Calculated properties

When a sheet of Sb4S3SeTe2 is calculated with HSEsol, the theoretical max. energy gap near EF is 1.016 eV and the theoretical E_LUMO − E_HOMO is 1.016 eV. We ran PBE on a neutral antimony vacancy (VSb) in In4SbP3 in P-43m, #215 (simulation box of 32 atoms) and found that its theoretical max. energy gap near EF is 0.579 eV and its theoretical E_LUMO − E_HOMO is 0.000 eV. When niobium at the tin position (NbSn) in kesterite CZTS (sublattice concentration 1/4) is calculated with PW91 (remark: doubtful: the moment doesn't fit the electron count, so bands are partly filled on this k-mesh), the theoretical max. energy gap near EF is 0.377 eV and the theoretical E_LUMO − E_HOMO is 0.000 eV. We ran HSE06@PBE on rubidium bromide (RbBr) in P4/mmm, #123 (with +1% equibiaxial strain applied parallel to (001)) and found that its theoretical max. energy gap near EF is 5.529 eV and its theoretical E_LUMO − E_HOMO is 5.529 eV. Experiment gives unstrained RbBr (rocksalt, Fm-3m) a band gap of 7.4 eV.